| Crystal | Space group | System | Functional | Remark | Result |
|---|---|---|---|---|---|
| O vacancy in the vicinity of the a-InGaZn<sub>4</sub>O<sub>7</sub>/a-Al<sub>2</sub>O<sub>3</sub> interface | - | d = 0.7 Å from interface 1 into a-Al<sub>2</sub>O<sub>3</sub>, first shell 2 Al / 1 Zn | TASK | one site in one model; a metastable level in HSE06; includes a wider rearrangement of the stack; the same calculation in HSE06 missed its lab check | trap energy E<sub>T</sub> − E<sub>V</sub> for the +1/0 transition, with respect to the a-InGaZn<sub>4</sub>O<sub>7</sub> valence band 1.77 eV |
| Chevrel phase LuMo<sub>6</sub>S<sub>8</sub> | - | geometry optimized at the r²SCAN level | HSE06 + Boltzmann transport with a constant mean free path | not checked against measurements | orbital magnetoresistance with the field perpendicular to the current (three-axis average, field × mean free path = 100 T nm) 1.2 %; orbital magnetoresistance with the field perpendicular to the current (three-axis average, field × mean free path = 1000 T nm) 27 %; relative resistivity change from orbital motion in a longitudinal magnetic field, averaged over three axes at Bℓ = 100 T nm 0.44 %; relative resistivity change from orbital motion in a longitudinal magnetic field, averaged over three axes at Bℓ = 1000 T nm 15 % |
| (100) crystal plane of beta-phase ZrF<sub>4</sub>, as a surface | - | reaction Zr(NH2)2* + 2 F* → Zr vacancy + ZrF2(NH2)2(g) at a top Zr atom (originally bonded to 6 F), 1.54 nm² supercell | ωB97M-V//r2SCAN+rVV10 | not checked against measurements; a state may be metastable | E<sub>des</sub> of the etch product 4.21 eV |
| Ruddlesden-Popper phase Sr<sub>5</sub>Ti<sub>4</sub>O<sub>13</sub> | - | (001) film at +2% biaxial strain, space group Cmc21 | r2SCAN+rVV10 | not checked against measurements | avg. bond distance for Sr 2.721 Å; shortest Sr–ligand distance 2.459 Å; CN_eff(Sr) 10.3; maximum displacement of strontium atoms from their ideal sites 0.12 Å; avg. bond distance for Ti 1.951 Å; shortest Ti–ligand distance 1.880 Å |
| diamond cubic Si | Fd-3m | interstitial Mn, net spin 4 μB at charge +1 and 3 μB at charge 0 | HISS | such values missed their lab check | E<sub>opt</sub> (vertical), electron photoionization to the conduction band from charge 0 0.14 eV; E<sub>em</sub> for hole capture at q = 0 (vertical, if radiative) 1.28 eV |
| initially bare amorphous InGaZnO4, after replacing 6.0 O per nm² by S | - | 1.16 nm² cell | rev-vdW-DF2//r2SCAN+rVV10 | a rebuilt layer, which a real surface needn't reach; one patch of a glass that a learned potential made | change in the vacuum level from the unmodified surface, with potentials aligned deep in the slab -0.16 eV |
| gaseous Rh(acac) | - | name: (acetylacetonato)rhodium | ωB97M-V//ωB97X-D3(BJ) | a ground state's spin is unsure; spin-contaminated | triplet energy relative to the singlet (without ZPE) 0.06 eV |
| two-atom system of uncharged O and Ne in free space | - | lowest state found, referenced to the free atoms | scalar-relativistic CCSD(T) | not checked against measurements | interaction potential at an internuclear distance of 0.7 Å 65.90 eV; interaction potential at an internuclear distance of 0.8 Å 37.90 eV; interaction potential at an internuclear distance of 0.9 Å 22.71 eV; interaction potential at an internuclear distance of 1 Å 14.27 eV; interaction potential at an internuclear distance of 1.1 Å 9.449 eV; interaction potential at an internuclear distance of 1.2 Å 6.607 eV |
| decomposition of surface-bound MoO<sub>2</sub>Br<sub>2</sub> to surface-bound MoO<sub>2</sub>Br and Br on Mo(110) with 6.2 coadsorbed O atoms per nm² | - | supercell area of 1.12 nm² | harmonic transition-state theory on rev-vdW-DF2 | this method missed its lab check on clean surfaces' barriers; the layer rearranges into a higher form than its reference, and a lower one may exist; it may split as it lands; may be too fast, as any rise to the separated fragments isn't counted | log10 k<sub>fwd</sub> (s⁻¹) at 200 °C 8.6; log10 k<sub>fwd</sub> (s⁻¹) at 300 °C 9.3; log10 k<sub>fwd</sub> (s⁻¹) at 400 °C 9.7 |
| amorphous SiO2 with 2.1 OSiMe3 and 2.1 OH per nm² | - | O atom (in O4Ru; bonded to Ru; one of 2 alike) of reacted RuO4 (turned into CH3O4Ru (with CH3 from the slab, on Si)), coverage 0.69 × 10¹⁴ cm⁻² | PBEsol ΔSCF on r2SCAN+rVV10 geometries | its lab check passed, but had no case like this; one small patch, and a learned potential made the glass; the surface is metastable, as it has a lower form; other products may be lower | E<sub>B</sub>(O 1s) (adsorbate-free surface E<sub>vac</sub> = 0, calibrated to one experimental line) 536.52 eV; binding energy offset of the oxygen 1s photoemission peak from the substrate's own peak -1.02 eV |
| clean (001)-oriented C54 TiSi<sub>2</sub> surface | - | surface Ti atom (bonded to 2 H and 8 Si; level with the adsorbate-free surface's top heavy atom) beside intact adsorbed H2, coverage 0.64 × 10¹⁴ cm⁻² | PBEsol ΔSCF on r2SCAN+rVV10 geometries | its lab check passed, but had no case like this; the thin slab distorts; the surface is metastable, as it has a lower form; its calibration, in a metal, may not carry over | BE(Ti 2p3/2) relative to the Fermi edge with single-line experimental calibration 453.71 eV |
| orthorhombic TiSi (titanium monosilicide) | Pnma | bound F–vacancy pair, with the vacancy on the Si site,, Si vacancy creation plus F insertion beside 3 Ti, chemical potentials set by F<sub>2</sub> gas and pure silicon | r2SCAN+rVV10 on rescaled r2SCAN geometries | not checked against measurements | solution energy without ZPE correction -1.32 eV; energy of dissolution (r2SCAN ZPVE included) -1.30 eV |
| rock-salt ScAs | Fm-3m | r2SCAN structure | r2SCAN + Boltzmann transport with a constant mean free path | not checked against measurements | orbital magnetoresistance with the field perpendicular to the current (three-axis average, field × mean free path = 100 T nm) 1.3 %; orbital magnetoresistance with the field perpendicular to the current (three-axis average, field × mean free path = 1000 T nm) 75 %; relative resistivity change from orbital motion in a longitudinal magnetic field, averaged over three axes at Bℓ = 100 T nm 0.089 %; relative resistivity change from orbital motion in a longitudinal magnetic field, averaged over three axes at Bℓ = 1000 T nm 1.5 % |
| gas-phase dissociative electron attachment e⁻ + nPrCOOH → CH3CH2CH2CO2 + H⁻ | - | parent molecule: butyric acid | r2SCAN-D4//ωB97X-D3(BJ) | not checked against measurements | thermodynamic threshold (T = 0 K) 3.58 eV |
| NH adsorbed on Al/Rh-terminated RhAl(110) | - | supercell area of 1.01 nm² | rev-vdW-DF2 | - | φ (coverage 7.9 nm⁻²) 3.35 eV; mean Bader charge per adsorbate at 7.9 per nm² -1.32 e |
| a-In<sub>2</sub>O<sub>3</sub> | - | O atom (of a hydroxyl; neighbours In at 2.18 Å (which has 6 O), In at 2.18 Å (5 O), In at 2.57 Å (6 O); H at 0.970 Å; 0.97 Å from the defect) at interstitial H (charge +1; as a hydroxyl; nearest metals In at 2.6 Å, In at 2.6 Å, In at 2.8 Å, In at 2.8 Å and In at 3.5 Å) | r2SCAN with a full core hole | such values missed their lab check; a learned potential made the glass | change in oxygen K-edge X-ray absorption onset energy from that of the same atom without the defect 2.36 eV; O K-edge XANES centroid shift (same atom, with defect minus without) 0.69 eV |